| Crystal | Symmetry | Method | Density of electronic states g(E) within roughly 0.2 eV on either side of the Fermi level [states/eV per atom] |
|---|---|---|---|
| Sc2GaSb | Cmcm | HSE06 | 0.328 |